formula & space group & case & functional & remark & softest optical mode frequency at q = 0 (negative if unstable) [cm⁻¹] \\
\hline
ZrMoS4 & P-6m2 & -0.8% biaxial strain parallel to (0001) & GFN1-xTB (tight binding) & doubtful: it relaxed to a cell whose proportions differ from the given one's by over 8% & 23.98 \\